AuCu3-type ScIn<sub>3</sub>, (001)-plane biaxial strain: -2% / PET-MAD-S 1.6 (machine-learned potential) / strain energy 5.105 meV atom⁻¹ / mean in-plane stress σ<sub>∥</sub> (positive = tensile) -1.886 GPa